the gas-phase reaction Al(MeCp)I2 → AlHI2 + cyclo[C(CH2)CHCHCHCH] was studied in r2SCAN-D4//PBE0-D3(BJ) (remark: the same calculation in ωB97M-V missed its lab check on main-group barriers; the saddle lies below the separated products; a bond opens before this saddle, over an unknown barrier), where its ΔH‡ at 298 K for one step equals 187.6 kJ mol⁻¹.
Within ωB97M(2)//PBE0-D3(BJ), the gas-phase reaction ZrCl3(NHEt) → ZrHCl3 + HN=CHMe (remark: not checked against measurements; the saddle lies below the separated products) is found to have an enthalpy of activation, ΔH‡, at T = 298 K for one step of 164.0 kJ mol⁻¹.
Within r2SCAN-D4//ωB97X-D3(BJ), the gas-phase abstraction Rh(acac)(cod) + OH → Rh(cyclo[CH2CH2CHCHCH2CHCHCH])(acac) + H2O (acac: acetylacetonate, cod: 1,5-cyclooctadiene) (remark: the same calculation in ωB97M-V missed its lab check on activation energies) is found to have an enthalpy of the doublet transition state relative to the separated reactants at 298 K of -54.3 kJ mol⁻¹.
Within CCSD(T)//PBE0-D3(BJ), the gas-phase reaction SiHCl3 + H2O → SiCl3(OH) + H2 (remark: not checked against measurements; the barrier from the reactants' complex may be much higher) is found to have an enthalpy of activation at 298 K (one step, relative to separated reactants) of 150.3 kJ mol⁻¹.
Within PBE0-D3(BJ)//ωB97X-D3(BJ), the gas-phase protolysis TiCpCl3 + HCOOH → Ti(HCOO)CpCl2 + HCl (remark: the same calculation in ωB97M-V missed its lab check on activation energies; the saddle lies below the separated products) is found to have an enthalpy of the singlet transition state relative to the separated reactants at 298 K of 22.1 kJ mol⁻¹.
the gas-phase oxidative addition RhCp + NH3 → RhH(NH2)Cp was studied in CCSD(T)//ωB97X-D3(BJ) (remark: the same calculation in ωB97M-V missed its lab check on activation energies; its basis overbinds saddles with such heavy atoms, so the barrier is probably too low), where its enthalpy of the singlet transition state relative to the separated reactants at 298 K equals -6.5 kJ mol⁻¹.
the gas-phase reaction Al(CH3CH(CH2)CH3)I2 → Al(CH3)I2 + CH3CHCH2 was studied in ωB97M(2)//PBE0-D3(BJ) (remark: the same calculation in ωB97M-V missed its lab check on main-group barriers), where its ΔH‡ at 298 K for one step equals 155.5 kJ mol⁻¹.
the gas-phase reaction GeCl3(OEt) → GeCl3(OH) + C2H4 was studied in r2SCAN-D4//PBE0-D3(BJ) (remark: not checked against measurements), where its enthalpy of activation, ΔH‡, at T = 298 K for one step equals 225.2 kJ mol⁻¹.
the gas-phase reaction Co(iPr-amd)2 → CoH(iPr-amd) + CH3CH(CH3)NC(CH3)NC(CH3)CH3 (iPr-amd: N,N'-diisopropylacetamidinate) was studied in PBE0-D3(BJ) (remark: the same calculation in ωB97M-V missed its lab check on main-group barriers; the saddle lies below the separated products), where its ΔH‡ at 298 K for one step equals 154.9 kJ mol⁻¹ and its entropy change on activation at 298 K and 1 bar, one step equals -22 J/(mol K).
the gas-phase reaction Ti(NiPr2)(OMe)3 → Ti(NHiPr)(OMe)3 + propene was studied in CCSD(T)//PBE0-D3(BJ) (remark: not checked against measurements), where its enthalpy of activation, ΔH‡, at T = 298 K for one step equals 281.0 kJ mol⁻¹.
the gas-phase oxidative addition of Si2H6 to Pt(CH2CHCH2)2 to form Pt(CH2CHCH2)2(SiH3)2 was studied in PW6B95-D3(BJ)//ωB97X-D3(BJ) (remark: the same calculation in ωB97M-V missed its lab check on activation energies), where its enthalpy of the singlet transition state relative to the separated reactants at 298 K equals 37.4 kJ mol⁻¹.
Within ωB97M(2)//PBE0-D3(BJ), the gas-phase reaction WOCl4 + H2O → WOCl3(OH) + HCl (remark: not checked against measurements; the barrier from the reactants' complex may be much higher) is found to have an enthalpy of activation at 298 K (one step, relative to separated reactants) of 16.2 kJ mol⁻¹.
Within PW6B95-D3(BJ)//ωB97X-D3(BJ), the reaction of IrH(CO)4 with Si2H6 to form Ir(SiH3)(CO)4 and SiH4 in the gas phase (remark: not checked against measurements) is found to have an enthalpy of the singlet transition state relative to the separated reactants at 298 K of 223.4 kJ mol⁻¹.
the gas-phase reaction ZrCp2(OtBu)2 → ZrCp2(OH)(OtBu) + Me2C=CH2 was studied in ωB97M-V//PBE0-D3(BJ) (remark: not checked against measurements), where its enthalpy of activation, ΔH‡, at T = 298 K for one step equals 252.0 kJ mol⁻¹, its one-step activation free energy at 298 K and 1 bar equals 253 kJ mol⁻¹, its one-step activation free energy at 500 K and 1 bar equals 253 kJ mol⁻¹ and its one-step activation free energy at 700 K and 1 bar equals 253 kJ mol⁻¹.
Within ωB97M(2)//PBE0-D3(BJ), the gas-phase reaction Ti(tBu)4 → TiH(tBu)3 + Me2C=CH2 (remark: not checked against measurements) is found to have an enthalpy of activation, ΔH‡, at T = 298 K for one step of 163.4 kJ mol⁻¹.
the gas-phase oxidative addition Ru(C2H5)Cp(CO) + Si2H6 → Ru(C2H5)(SiH3)2Cp(CO) was studied in r2SCAN-D4//ωB97X-D3(BJ) (remark: the same calculation in ωB97M-V missed its lab check on activation energies), where its enthalpy of the singlet transition state relative to the separated reactants at 298 K equals 38.2 kJ mol⁻¹.